First-principles data

Calculations on a tetragonal ordered Ge0.5Si0.5O2(1 1 0) slab (I41md, No. 109) (slab thickness = 4.3 Å) with PBE+D3 yield a conduction band minimum below the vacuum level of 5.5 eV.
With vdW-DF, we obtain for a P(S) center (site 1 of 2) in 4H-tin disulfide (1 in every 16 substituted) a total spin magnetic moment of the cell of 0.914 Bohr magnetons and a largest local spin magnetic moment μ_spin of 0.409 Bohr magnetons.
Calculations on monoclinic ordered Ge0.2Si0.8 (C2/m, No. 12) with DFT-PBEsol yield a computed Eg^dir of 0.852 eV.
With DFT (r2SCAN), we obtain for monoclinic Bi2Sb2SeSTe4 (Cm, No. 8) a volume of 33 Å3/atom.
With DFT-PBEsol, we obtain for a rhombohedral In3Ga2P3As2(11-20) slab (R3m, No. 160) (slab thickness = 6.1 Å) a conduction band minimum below the vacuum level of 4.7 eV.
Calculations on tetragonal HfZrSiGeO8 (I-4m2, No. 119) with MACE-MPA-0+D3(BJ) (machine-learned potential) yield a formation energy per atom of -3.1 eV/atom.
With PET-OMAD-S+D3(BJ) (machine-learned potential), we obtain for a Hg(In) center in trigonal InGa3Se3S (P3m1, No. 156) (1 in every 4 substituted) a substitution energy E_sub of 0.9 eV.
Calculations on CrNiTe2 (Imm2) with DFT-PBE yield a magnetic moment of 0.8 μ_B/atom.
Calculations on the (111) surface of antifluorite Li2Te (Fm-3m) (11.2 Å film) with DFT-PBE (remark: doubtful: it includes the strain energy of another functional's geometry) yield a surface energy γ of 0.2 J/m^2.
With DFT-PBEsol, we obtain for a neutral Pd vacancy in BaPd2As2 (P2/m) (30-atom cell) an average nearest-neighbor outward relaxation at the defect site of -0.025 Å and a maximum change in position of a host atom of 0.067 Å.
Calculations on a trigonal In2NP(11-20) slab (P3m1, No. 156) (slab thickness = 5.8 Å) with DFT-PBE yield a computed Eg^dir of 0.642 eV.
Calculations on monoclinic Mg5AlIn (C2/m, No. 12) with DFT (r2SCAN) (remark: doubtful: it includes the strain energy of another functional's geometry) yield a formation energy per atom of 0.0 eV/atom.